Calculations on bis(ethylcyclopentadienyl)ruthenium adsorbed on aminated m-HfO2(001) with 3.8 bridging NH2/nm² and 3.8 bridging OH/nm² (supercell area of 1.06 nm²) with transition-state theory on HSE06-D3(BJ)//r2SCAN+rVV10 (remark: not checked against measurements; crowded by its periodic images; the slab has a lower form) yield an Arrhenius E_des for intact molecular desorption at 250 °C of 1.09 eV, a 150 °C rate constant for desorption as the intact molecule, as log10(k/s⁻¹) of 4.8, a 250 °C rate constant for desorption as the intact molecule, as log10(k/s⁻¹) of 7.4, a 350 °C rate constant for desorption as the intact molecule, as log10(k/s⁻¹) of 9.0 and a 450 °C rate constant for desorption as the intact molecule, as log10(k/s⁻¹) of 10.2.
Calculations on the reaction [C4H9S]* + SiH(NMe2)3 → NMe2* + [C4H9S]SiH(NMe2)2 (SiH(NMe2)3 = tris(dimethylamino)silane) at a full inhibitor layer of butanethiol (bound by BuSH → C4H9S* + ½ H2; 6.1 per nm²), less one molecule per cell, on bare W(110) (1.48 nm² cell) with rev-vdW-DF2//r2SCAN+rVV10 (remark: not checked against measurements; from a constrained structure, not a true saddle; the reference layer relaxed to a lower form) yield a ΔE‡ relative to the separated reactants of 4.19 eV and an activation energy from the adsorbed state of 4.69 eV.
With HSE06-D3(BJ)//r2SCAN+rVV10, we obtain for H2 adsorbed on a full inhibitor layer of butyl(dimethylamino)dimethylsilane (bound by SiMe2(nBu)(NMe2) + H* → SiC6H15* + C2H7N; 2.1 per nm²) on amorphous SiO2 with 4.1 OH per nm² (1.45 nm² cell) (remark: r2SCAN+rVV10 missed its lab check on layers' densities and losses; one patch of a glass that a learned potential made; the slab has a lower form) a molecular E_ads, negative for exothermic adsorption of -0.04 eV.
Calculations on bis(ethylcyclopentadienyl)ruthenium adsorbed on a full inhibitor layer of 1-hexene (bound by BuCHCH2 → C6H11* + ½ H2; 4.4 per nm²) on bare Ru(0001) (1.57 nm² cell) with optB88-vdW//r2SCAN+rVV10 (remark: not checked against measurements) yield a molecular E_ads, negative for exothermic adsorption of -1.05 eV.
Calculations on the reaction MoO2Cl2 → MoO2Cl* + Cl* at a full inhibitor layer of 2,2,6,6-tetramethyl-3,5-heptanedione (enol) (bound by Hthd → C11H19O2* + ½ H2; 1.7 per nm²) on bare TiN(100) (1.78 nm² cell) with r2SCAN+rVV10 (remark: its electronic state is in doubt) yield a r‡(Mo–Cl) for the reacting atoms of 2.76 Å, a r‡(Mo–Ti) for the reacting atoms of 2.63 Å and a r‡(Cl–Ti) for the reacting atoms of 2.58 Å.
Calculations on the reaction 2 C3H4F3S* → (C3H4F3S)2 at a full inhibitor layer of CF3C2H4SH (bound by CF3C2H4SH → C3H4SF3* + ½ H2; 6.1 per nm²) on pristine Cu(111) (supercell area of 1.48 nm²) with r2SCAN+rVV10 (remark: this method missed its lab check on layers' densities and losses) yield a reaction energy after desorption of the gaseous product of 2.73 eV.